Calculated properties

With G₀W₀@r2SCAN, we obtain for Mg2OsH6 (Fm-3m) a calculated minimum direct gap minus fundamental gap from G0W0, excluding exciton binding of 0.02 eV. With G₀W₀@r2SCAN, we obtain for β-Ca2SiO4 (P21/c) a calculated minimum direct gap minus fundamental gap from G0W0, excluding exciton binding of 0.00 eV. Calculations on spinel CdO4Rh2 with G₀W₀@r2SCAN yield a calculated minimum direct gap minus fundamental gap from G0W0, excluding exciton binding of 0.00 eV. With G₀W₀@r2SCAN, we obtain for monoclinic BiO2Tl (P2/c) a calculated minimum direct gap minus fundamental gap from G0W0, excluding exciton binding of 0.16 eV. Calculations on triclinic GaS3Tl3 (P-1) with G₀W₀@r2SCAN yield a calculated minimum direct gap minus fundamental gap from G0W0, excluding exciton binding of 0.25 eV.